TASK run on missing O atom with N added, near the boundary of amorphous Al2O3 on amorphous InGa3Zn2O8, a-Al2O3 side of interface 1, d = 0.7 Å (remark: one site in one model; one charge is only metastable; the glass itself may hold the carrier; includes a wider rearrangement of the stack; the same calculation in HSE06 missed its lab check) finished: (+2/+1) charge transition level above the a-InGa3Zn2O8 VBM = -0.01 eV
TASK run on missing O atom with H added, near the boundary of amorphous HfO2 on amorphous InGa3Zn2O8, a-InGa3Zn2O8 side of interface 1, d = 0.7 Å (remark: one site in one model; a metastable level in HSE06; the passivant doesn't stay bonded at the defect; the same calculation in HSE06 missed its lab check) finished: (+2/+1) charge transition level above the a-InGa3Zn2O8 VBM = 1.18 eV